Crystal  Space group  Method  Result
Ti6Sb2S  P-62m  r2SCAN  mean atoms-in-molecules (AIM) charge on Ti 0.91 e; mean atoms-in-molecules (AIM) charge on Sb -1.71 e; mean atoms-in-molecules (AIM) charge on S -2.06 e
MnSn3  P-1  r2SCAN  mean atoms-in-molecules (AIM) charge on Mn 0.37 e; mean atoms-in-molecules (AIM) charge on Sn -0.12 e